Simulation summary

| Crystal | Symmetry | Theory | Remark | DOS near EF (about ±0.2 eV) [states/eV per atom] |
|---|---|---|---|---|
| BaAl₂Ge₂ | I4/mmm, #139 | BEEF-vdW | doubtful: it relaxed to a cell whose proportions differ from the given one's by over 8% | 0.217 |